First-principles data

[LAK on r2SCAN geometries] amorphous InGaZnO4 quenched at 270 K/ps, O atom (bonded to 3 In and 1 Zn at 2.01 to 2.19 Å), quenched structure 3, no defects (remark: such values missed their lab check; a learned potential made the glass; the sign means little, as η is near 1): electric quadrupole coupling constant C_Q of the O-17 nucleus = -2.40 MHz